Computed values

| Compound | Case | Functional | Remark | Result |
|---|---|---|---|---|
| In–P bond cleavage in InCl2(H2O)-PH2 (a cluster model of InP) by H3PO4 in aqueous solution | 3 additional explicit water molecules, 1 M etchant, pathway in which the metal first binds the incoming group | LC-ωPBE-D3(BJ)/SMD//B3LYP-D4 | this method missed its lab check; includes the metal's uptake of water; the metal may hold too few waters | ΔG of the reactant complex vs. separated reactants (25 °C) 13.4 kJ/mol; ΔG_TS1 relative to the sum of the isolated reactants (In–O bond making, T = 25 °C) 31.6 kJ/mol; relative Gibbs energy of intermediate 1 (bond intact, new group other than H2O on the metal center, 25 °C, separated reactants = 0) -9.3 kJ/mol; Gibbs free energy change from the isolated reactants to the second transition state (involving 2 H transfers) at 25 °C 35.5 kJ/mol; Gibbs free energy of the second intermediate (bond intact, new non-water ligand on the metal) relative to the separated reactants at 25 °C -21.8 kJ/mol; free energy at 25 °C of the third activated complex (cleavage of the In-P bond) with the separated reactants taken as zero 6.2 kJ/mol |
| the aqueous cleavage of the Si-O bond of Si(OSiH3)2(CH3)-OSiH3 (a cluster model of a low-k organosilicate) by HF with HCl | 3 further explicit waters, etchant at 1 mol/L, its parts already together, associative path | PBE0-D3(BJ)/SMD//B3LYP-D4 | this method missed its lab check | ΔG of the reactant complex vs. separated reactants (25 °C) 28.4 kJ/mol; G(TS1) − ΣG(isolated reactants) at 25 °C (Si–F bond formation and 3 H transfers) 85.5 kJ/mol; Gibbs energy change from the separated reactants to the first intermediate (adduct) at 25 °C 64.3 kJ/mol; ΔG of the second intermediate vs. separated reactants (adduct, 25 °C) 65.6 kJ/mol; relative Gibbs energy of the post-reaction complex (25 °C, separated reactants as zero) 22.8 kJ/mol |
| oxidation of the Ge–Sn bond in the GeSn cluster model Ge(OH)3-SnH3 by H2O2 in aqueous solution | 3 extra explicit H2O, [etchant] = 1 M, multistep oxidation pathway | PBE0-D3(BJ)/SMD//B3LYP-D4 | this method missed its lab check | ΔG of the reactant complex vs. separated reactants (25 °C) 17.6 kJ/mol; G(TS1) − ΣG(isolated reactants) at 25 °C (Ge–O bond formation and 3 H transfers) 86.9 kJ/mol; G(adduct intermediate) − G(separated reactants) at 25 °C 48.5 kJ/mol; Gibbs energy of the second transition state relative to the separated reactants (Sn-O forms, Ge-Sn breaks, O-O breaks and 2 H transfers, 25 °C) 105.7 kJ/mol; relative Gibbs energy of the post-reaction complex (25 °C, separated reactants as zero) -330.1 kJ/mol |
| aqueous-phase scission of the germanium–silicon bond in GeH(SiH3)2-SiH3 (a molecular model for SiGe) by the HF2⁻ ion | 3 extra explicit H2O, [etchant] = 1 M, direct route, no adduct | r²SCAN-D4/SMD//B3LYP-D4 | this method missed its lab check | ΔG of the reactant complex vs. separated reactants (25 °C) 29.4 kJ/mol; Gibbs energy of the transition state relative to the separated reactants (Si-F forms, Ge-F forms, Ge-Si breaks and H transfer, 25 °C) 165.4 kJ/mol; relative Gibbs energy of the post-reaction complex (25 °C, separated reactants as zero) 38.0 kJ/mol |
| H2O2 oxidation of the Ge–Ge linkage of Ge(GeH3)3-GeH3 (a molecular model of germanium) in water | 3 additional explicit water molecules, 1 M etchant, single-step oxidation | ωB97M-V/SMD//B3LYP-D4 | this method missed its lab check | ΔG of the reactant complex vs. separated reactants (25 °C) 26.5 kJ/mol; relative Gibbs energy of the post-reaction complex (25 °C, separated reactants as zero) -319.1 kJ/mol |
| OH⁻-induced Ge–O bond breaking in the oxidized-SiGe model compound Ge(OH)2F-OSiH3 in water | 3 additional explicit water molecules, 1 M etchant, associative mechanism | ωB97M-V/SMD//B3LYP-D4 | this method missed its lab check | ΔG of the reactant complex vs. separated reactants (25 °C) -22.1 kJ/mol; G(TS1) − ΣG(isolated reactants) at 25 °C (Ge–O bond formation and 2 H transfers) 4.8 kJ/mol; G(adduct intermediate) − G(separated reactants) at 25 °C -65.2 kJ/mol; Gibbs free energy of TS2 (Ge–O bond cleavage) relative to the separated reactants at 25 °C -12.9 kJ/mol; relative Gibbs energy of the post-reaction complex (25 °C, separated reactants as zero) -50.1 kJ/mol |
| aqueous F⁻ attack on cluster-modeled low-k organosilicate (Si(OSiH3)2(CH3)-OSiH3) with Si-O bond rupture | 3 additional explicit water molecules, 1 M etchant, associative mechanism | PBE0-D3(BJ)/SMD//B3LYP-D4 | this method missed its lab check | ΔG of the reactant complex vs. separated reactants (25 °C) 46.3 kJ/mol; ΔG_TS1 relative to the sum of the isolated reactants (Si–F bond making, T = 25 °C) 67.5 kJ/mol; G(adduct intermediate) − G(separated reactants) at 25 °C 55.4 kJ/mol; Gibbs free energy of TS2 (Si–O bond cleavage) relative to the separated reactants at 25 °C 86.2 kJ/mol; relative Gibbs energy of the post-reaction complex (25 °C, separated reactants as zero) 63.2 kJ/mol |
| the aqueous cleavage of the Si-H bond of Si(OH)F2-H by HF2⁻ | 3 further explicit waters, etchant at 1 mol/L, associative path | ωB97M-V/SMD//B3LYP-D4 | this method missed its lab check | ΔG of the reactant complex vs. separated reactants (25 °C) 16.3 kJ/mol; Gibbs energy change from the separated reactants to the first intermediate (adduct) at 25 °C -9.5 kJ/mol; ΔG‡ of TS2 (Si–F bond making with H transfer, 25 °C) measured from the separated reactants 28.3 kJ/mol; ΔG of the second intermediate vs. separated reactants (adduct, 25 °C) 25.4 kJ/mol; Gibbs energy of the third transition state relative to the separated reactants (Si-H breaks and H transfer, 25 °C) 39.5 kJ/mol; relative Gibbs energy of the post-reaction complex (25 °C, separated reactants as zero) -111.4 kJ/mol |
| the aqueous cleavage of the Ge-Si bond of GeH3-SiH3 (a cluster model of SiGe) by F⁻ | 3 further explicit waters, etchant at 1 mol/L, direct path with no adduct | ωB97M-V/C-PCM//B3LYP-D4 | this method missed its lab check | ΔG of the reactant complex vs. separated reactants (25 °C) 41.7 kJ/mol; Gibbs energy of the first intermediate relative to the separated reactants (with the bond broken and a new group on the center, 25 °C) 158.9 kJ/mol; Gibbs free energy of the second intermediate (bond cleaved, new group on the central atom) relative to the separated reactants at 25 °C 145.5 kJ/mol; free energy of the third activated complex (H transfer) relative to the sum of the individual reactant free energies at 25 °C 156.9 kJ/mol; relative Gibbs energy of the post-reaction complex (25 °C, separated reactants as zero) 44.3 kJ/mol |
| the aqueous cleavage of the Zn-O bond of Zn(OH)(H2O)2-OIn(OH)2(H2O) (a cluster model of an oxide of In, Ga, Zn or Sn, such as IGZO or ITO) by HCl | 3 further explicit waters, etchant at 1 mol/L, its parts already together, a path on which the metal first binds the new group | r²SCAN-D4/SMD//B3LYP-D4 | this method missed its lab check; includes the metal's uptake of water; the metal may hold too few waters; forms with a further bridge, which can be much lower, were left out | ΔG of the reactant complex vs. separated reactants (25 °C) -55.5 kJ/mol; ΔG_TS1 relative to the sum of the isolated reactants (Zn–Cl bond making, T = 25 °C) -47.7 kJ/mol; Gibbs free energy change from the separated reactants to the bond-intact intermediate bearing a new non-water ligand on the metal center at 25 °C -77.9 kJ/mol; Gibbs free energy of TS2 (Zn–O bond cleavage) relative to the separated reactants at 25 °C -50.3 kJ/mol; relative Gibbs energy of the post-reaction complex (25 °C, separated reactants as zero) -73.2 kJ/mol |
| hydrolysis of the Zr–N bond by liquid water in the Zr(OH)3-NHZr(OH)3 cluster model of an oxidized zirconium nitride surface | 3 extra explicit H2O, pure water, hydrolysis reaction | r²SCAN-D4/SMD//B3LYP-D4 | this method missed its lab check; includes the metal's uptake of water; the metal may hold too few waters; forms with a further bridge, which can be much lower, were left out | ΔG of the reactant complex vs. separated reactants (25 °C) -130.0 kJ/mol; relative Gibbs energy of the post-reaction complex (25 °C, separated reactants as zero) -182.9 kJ/mol |
| the aqueous cleavage of the Si-Si bond of Si(OH)-Si at a corner of a ten-atom cage cut from silicon and capped with H, as on a (111) face (a cluster model of silicon) by HF | 3 further explicit waters, etchant at 1 mol/L, associative path | PBE0-D3(BJ)/SMD//B3LYP-D4 | this method missed its lab check | ΔG of the reactant complex vs. separated reactants (25 °C) 14.5 kJ/mol; Gibbs energy change from the separated reactants to the first intermediate (adduct) at 25 °C 63.0 kJ/mol; Gibbs free energy of the second intermediate (bond cleaved, new group on the central atom) relative to the separated reactants at 25 °C 85.6 kJ/mol; G_rel of the 3rd TS (2 H transfers, T = 25 °C, separated reactants as reference) 82.4 kJ/mol; relative Gibbs energy of the post-reaction complex (25 °C, separated reactants as zero) -44.1 kJ/mol |
| oxidation reaction between H2O2(aq) and the silicon-carbon bond of Si(OH)3-CH3 (cluster representation of a low-permittivity organosilicate) | 3 extra explicit H2O, [etchant] = 1 M, multistep oxidation pathway | r²SCAN-D4/SMD//B3LYP-D4 | this method missed its lab check | ΔG of the reactant complex vs. separated reactants (25 °C) 12.2 kJ/mol; G(adduct intermediate) − G(separated reactants) at 25 °C 89.4 kJ/mol; Gibbs energy of the second transition state relative to the separated reactants (C-O forms, Si-C breaks and O-O breaks, 25 °C) 118.5 kJ/mol; relative Gibbs energy of the post-reaction complex (25 °C, separated reactants as zero) -320.5 kJ/mol |
| the aqueous cleavage of the Si-Cl bond of Si(OSiH3)3-Cl (a cluster model of SiO2 with leftover Cl) by F⁻ | 3 further explicit waters, etchant at 1 mol/L, associative path | ωB97M-V/SMD//B3LYP-D4 | this method missed its lab check | ΔG of the reactant complex vs. separated reactants (25 °C) 43.4 kJ/mol; G(adduct intermediate) − G(separated reactants) at 25 °C -3.9 kJ/mol; Gibbs free energy of TS2 (Si–Cl bond cleavage) relative to the separated reactants at 25 °C 6.8 kJ/mol; relative Gibbs energy of the post-reaction complex (25 °C, separated reactants as zero) -49.9 kJ/mol |
| aqueous cleavage of the Si-C bond of Si(OH)3-C2H5 (a cluster model of a low-k film, as made or after a plasma) by OH⁻ | 3 additional explicit water molecules, 1 M etchant, associative mechanism | PBE0-D3(BJ)/SMD//B3LYP-D4 | this method missed its lab check | ΔG of the reactant complex vs. separated reactants (25 °C) -4.2 kJ/mol; ΔG_TS1 relative to the sum of the isolated reactants (Si–O bond making, T = 25 °C) 55.5 kJ/mol; G(adduct intermediate) − G(separated reactants) at 25 °C 45.4 kJ/mol; Gibbs energy of the Si–C cleavage/H-transfer transition state (TS2) at 25 °C measured from the reactants at infinite separation 135.7 kJ/mol; relative Gibbs energy of the post-reaction complex (25 °C, separated reactants as zero) -95.2 kJ/mol |
| breaking of the germanium–germanium bond in GeH(GeH3)(SiH3)-GeH3 (a molecular model of SiGe) by the HF2⁻ ion in water | 3 extra explicit H2O, [etchant] = 1 M, direct route, no adduct | ωB97M-V/C-PCM//B3LYP-D4 | this method missed its lab check | ΔG of the reactant complex vs. separated reactants (25 °C) 42.2 kJ/mol; Gibbs energy of the transition state relative to the separated reactants (Ge-F forms, Ge-Ge breaks and H transfer, 25 °C) 158.4 kJ/mol; relative Gibbs energy of the post-reaction complex (25 °C, separated reactants as zero) 51.0 kJ/mol |
| cleavage by aqueous HF of the Sn–N bond in a Sn(OH)3-NHSn(OH)3 cluster modeling the oxidized surface of tin nitride | 3 additional explicit water molecules, 1 M etchant, pathway in which the metal first binds the incoming group | ωB97M-V/C-PCM//B3LYP-D4 | this method missed its lab check; includes the metal's uptake of water; the metal may hold too few waters; forms with a further bridge, which can be much lower, were left out | ΔG of the reactant complex vs. separated reactants (25 °C) -86.3 kJ/mol; free energy of activation for the first step (Sn–F bond formation with Sn–O bond scission and H transfer) measured from the separated reactants at 25 °C -74.4 kJ/mol; Gibbs free energy change from the separated reactants to the bond-intact intermediate bearing a new non-water ligand on the metal center at 25 °C -122.5 kJ/mol; Gibbs free energy of TS2 (Sn–N bond cleavage) relative to the separated reactants at 25 °C -68.8 kJ/mol; relative Gibbs energy of the post-reaction complex (25 °C, separated reactants as zero) -121.3 kJ/mol |
| aqueous-phase scission of the scandium–nitrogen bond in Sc(OH)2(H2O)-NHSc(OH)2(H2O) (a molecular model for ScN) by the HF2⁻ ion | 3 additional explicit water molecules, 1 M etchant, pathway in which the metal first binds the incoming group | r²SCAN-D4/SMD//B3LYP-D4 | this method missed its lab check; includes the metal's uptake of water; the metal may hold too few waters; forms with a further bridge, which can be much lower, were left out | ΔG of the reactant complex vs. separated reactants (25 °C) -78.1 kJ/mol; ΔG_TS1 relative to the sum of the isolated reactants (Sc–F bond making, T = 25 °C) -58.5 kJ/mol; relative Gibbs energy of intermediate 1 (bond intact, new group other than H2O on the metal center, 25 °C, separated reactants = 0) -109.7 kJ/mol; Gibbs free energy of TS2 (Sc–F bond formation) relative to the separated reactants at 25 °C -67.6 kJ/mol; Gibbs free energy of the second intermediate (bond intact, new non-water ligand on the metal) relative to the separated reactants at 25 °C -128.6 kJ/mol; relative Gibbs energy of TS3 (Sc-N scission and H transfer, 25 °C, separated reactants = 0) -85.8 kJ/mol |
| the aqueous oxidation of the Ge-Si bond of GeH(SiH3)(OH)-SiH3 (a cluster model of SiGe) by peracetic acid | 3 further explicit waters, etchant at 1 mol/L, multistep oxidation | ωB97M-V/C-PCM//B3LYP-D4 | this method missed its lab check | ΔG of the reactant complex vs. separated reactants (25 °C) 22.3 kJ/mol; ΔG_TS1 relative to the sum of the isolated reactants (Si–O bond making, T = 25 °C) 90.3 kJ/mol; Gibbs energy of the uncleaved intermediate referenced to infinitely separated reactants at 25 °C 59.0 kJ/mol; Gibbs energy of the second transition state relative to the separated reactants (Ge-O forms, Ge-Si breaks, O-O breaks and 2 H transfers, 25 °C) 75.0 kJ/mol; relative Gibbs energy of the post-reaction complex (25 °C, separated reactants as zero) -427.2 kJ/mol |
| breaking of the Ge-Si bond in a cluster model of SiGe, Ge(OH)3-SiH3, on reaction with F⁻ in the aqueous phase | 3 additional explicit water molecules, 1 M etchant, associative mechanism | ωB97M-V/SMD//B3LYP-D4 | this method missed its lab check | ΔG of the reactant complex vs. separated reactants (25 °C) 22.5 kJ/mol; ΔG_TS1 relative to the sum of the isolated reactants (Ge–F bond making, T = 25 °C) 35.7 kJ/mol; Gibbs energy change from the separated reactants to the first intermediate (adduct) at 25 °C 30.0 kJ/mol; Gibbs free energy of TS2 (Ge–Si bond cleavage) relative to the separated reactants at 25 °C 140.9 kJ/mol; Gibbs free energy of the second intermediate (bond cleaved, new group on the central atom) relative to the separated reactants at 25 °C 132.4 kJ/mol; free energy of the third activated complex (H transfer) relative to the sum of the individual reactant free energies at 25 °C 134.8 kJ/mol |
| H3O⁺-assisted hydrolysis of Si(OH)3–OSi(OH)F2 (a cluster mimicking SiO2) at the Si–O bond in water | 3 additional explicit water molecules, 1 M etchant, associative mechanism | PBE0-D3(BJ)/SMD//B3LYP-D4 | this method missed its lab check; probably too high, as the hydronium must stay beside the bond | ΔG of the reactant complex vs. separated reactants (25 °C) 17.0 kJ/mol; Gibbs energy change from the separated reactants to the first intermediate (adduct) at 25 °C 66.0 kJ/mol; ΔG of the second intermediate vs. separated reactants (adduct, 25 °C) 87.6 kJ/mol; relative Gibbs energy of the post-reaction complex (25 °C, separated reactants as zero) 35.9 kJ/mol |
| the aqueous oxidation of the Si-H bond of Si(SiH3)2F-H (a cluster model of silicon) by H2O2 with HF | 3 further explicit waters, etchant at 1 mol/L, its parts already together, one-step oxidation | r²SCAN-D4/SMD//B3LYP-D4 | this method missed its lab check | ΔG of the reactant complex vs. separated reactants (25 °C) 22.4 kJ/mol; ΔG(separated reactants → TS) at 25 °C with Si–O/H–O forming, Si–H/O–O breaking and 4 H transferring 62.1 kJ/mol; relative Gibbs energy of the post-reaction complex (25 °C, separated reactants as zero) -425.9 kJ/mol |
| aqueous cleavage of the Si-O bond of Si(CH=CH2)(OH)2-OSiH3 (a cluster model of a low-k film or a silane's monolayer) by F⁻ | 3 additional explicit water molecules, 1 M etchant, associative mechanism | r²SCAN-D4/SMD//B3LYP-D4 | this method missed its lab check | ΔG of the reactant complex vs. separated reactants (25 °C) 7.1 kJ/mol; ΔG_TS1 relative to the sum of the isolated reactants (Si–F bond making, T = 25 °C) 34.5 kJ/mol; G(adduct intermediate) − G(separated reactants) at 25 °C 31.2 kJ/mol; Gibbs free energy of TS2 (Si–O bond cleavage) relative to the separated reactants at 25 °C 50.4 kJ/mol; relative Gibbs energy of the post-reaction complex (25 °C, separated reactants as zero) 14.1 kJ/mol |
| peracetic acid (PAA) oxidation of the Si–Si bond of the Si model cluster Si(SiH3)2(OH)–SiH3 in aqueous solution | 3 extra explicit H2O, [etchant] = 1 M, multistep oxidation pathway | r²SCAN-D4/SMD//B3LYP-D4 | this method missed its lab check | ΔG of the reactant complex vs. separated reactants (25 °C) 19.0 kJ/mol; ΔG_TS1 relative to the sum of the isolated reactants (Si–O bond making, T = 25 °C) 77.8 kJ/mol; G(adduct intermediate) − G(separated reactants) at 25 °C 60.1 kJ/mol; relative free energy ΔG of transition state 2 (Si–O formation with rupture of Si–Si and O–O) at 25 °C with the separated reactants taken as zero 52.7 kJ/mol; relative Gibbs energy of the post-reaction complex (25 °C, separated reactants as zero) -490.1 kJ/mol |